{"compound": "ScYAs", "space_group": "P4/nmm", "method": "optB88-vdW", "average volume per atom [Å^3/atom]": 22}